Q: What does r²SCAN give for Ba2ReO5 (Pnma)?
A: The magnetic moment is 0.00 Bohr magnetons per atom.

Q: What does r²SCAN give for RbOsF6 (R-3m)?
A: The magnetic moment is 0.00 Bohr magnetons per atom.